Pt$_8$Ni [I4/mmm] was studied in PET-OMat-S (machine-learned potential) (remark: without LO-TO splitting), where its highest phonon wavenumber at q = 0 (without LO–TO splitting) equals 173 cm⁻¹.